Calculated properties

- the reaction Al(Me-amd)Cl2* → AlCl2* + Me-amd* on Al/Rh-terminated RhAl(110), Me-amd: N,N'-dimethylacetamidinate: harmonic transition-state theory on RPBE//rev-vdW-DF2 log10 k_fwd (s⁻¹) at 200 °C 12.8, log10 k_fwd (s⁻¹) at 300 °C 12.9, log10 k_fwd (s⁻¹) at 400 °C 13.0, reactive sticking coefficient at 300 °C (log10) -9.0
- one tungsten atom on an unsupported, defect-free monolayer of 1H-WS2, activated state for permeation through the membrane: r²SCAN+rVV10 sheet deformation energy 10.10 eV
- shorted metal/Al0.67Sc0.33N/metal structure ((0001)-oriented wurtzite film, Zr(0001) electrodes), 8 cation monolayers, zigzag-chain minority-cation order, hcp Zr epitaxially strained to the film, single-domain state: TASK on r²SCAN+rVV10 geometries (remark: not checked against measurements; an interface reacted) out-of-plane electric field E_z inside the film (negative if antiparallel to P) 0.1 MV/cm
- amorphous In-Zn-O with In:Zn = 1:2, O atom (bonded to 3 In and 1 Zn; 3.08 Å from the defect) at an O vacancy (charge 0; the missing O was bonded to 2 In and 3 Zn; nearest metals Zn at 2.0 Å, In at 2.0 Å, Zn at 2.1 Å, In at 2.2 Å and Zn at 2.5 Å): DFT (r2SCAN) (remark: not checked against measurements; a learned potential made the glass; it may ionize in a larger cell; with the core hole its sign may differ) O 1s BE shift (initial state only) vs. mean O BE of the defect-free film -0.29 eV, initial-state chemical shift of the O 1s XPS binding energy from the same atom's defect-free value 0.12 eV